tetragonal Sr2ZnO2ClBr in I4mm by r2SCAN => average volume per atom 19.2 Å3/atom
rhombohedral KMg2Cd2P3 in R-3m by r²SCAN+rVV10 => average volume per atom 23.4 Å3/atom
trigonal TaNb3C2P2 in P3m1 by r2SCAN => average volume per atom 13.6 Å3/atom
tetragonal CaPdNiP2 in I-4m2 by PET-OMat-S (machine-learned potential) => average volume per atom 15.7 Å3/atom